Simulation summary

We ran r²SCANh on AlIn2RhS6 (#146) and found that its atomic volume is 19.3 Å³ per atom.
We ran r²SCAN on FeLuNi4 (#216) and found that its atomic volume is 12.9 Å³ per atom.
When CsVBr3 (P63/mmc) is calculated with HSE06, the theoretical Eg is 4.12 eV.
When O3SiSn (#221) is calculated with PBE, the net magnetic moment μ is 0.00 Bohr magnetons per atom.
When Fe2Gd2O7Sr (#139) is calculated with r²SCAN+U, the atomic volume is 12.8 Å³ per atom.
We ran r²SCAN on CuMnP (#189) and found that its largest atom-resolved magnetic moment is 3.97 Bohr magnetons and its absolute value of the spin polarization at EF is 28 %.
We ran r²SCAN+D4 on O2Te (#225) and found that its ρ_calc is 7.03 g cm⁻³ and its E_hull (compound itself excluded from the hull) is 423 meV atom⁻¹. Experimentally, O2Te (paratellurite, P41212) has a density of 5.9 g/cm³ (single crystal, 293 K).
When B5MnTa4 (#63) (compare: mixture) is calculated with PBEsol, the PBEsol equilibrium volume is 10.57 Å³ per atom, the energy of formation ΔEf (GGA-PBEsol) is -0.766 eV/atom and the largest magnetic moment on any atom in GGA-PBEsol is 1.83 Bohr magnetons.
When CrO5RuSr2 (#107) is calculated with r²SCAN, the theoretical Eg is 0.00 eV.
When As3Be3LiNa2 (#156) is calculated with r²SCAN+rVV10, the incompressibility is 50 GPa.
When F6In3Na (#225) is calculated with r²SCAN, the net magnetic moment μ is 0.00 Bohr magnetons per atom.
We ran r²SCAN+U on CoCuO6Se2 (#14) (remark: the magnetic order is undecided) and found that its largest atom-resolved magnetic moment is 2.63 Bohr magnetons, its magnetic polarization J is 0.41 T and its min(E_non-FM) − EFM is 0.0 meV per magnetic atom.